crystal & functional & remark & rate per path of descending the step by exchange (25 °C) [s⁻¹] & rate per path of descending the step by exchange (100 °C) [s⁻¹] & rate per path of descending the step by exchange (250 °C) [s⁻¹] & rate per path of descending the step by exchange (400 °C) [s⁻¹] \\
\hline
a single Fe adatom at a B step (with a triangular microfacet) of Rh(111) & transition-state theory on RPBE with PBEsol's prefactor & the same calculation in r2SCAN+rVV10 missed its lab check on barriers; the prefactor is assumed, and may be tenfold off & 2.5e+06 & 4e+07 & 9.8e+08 & 5.8e+09 \\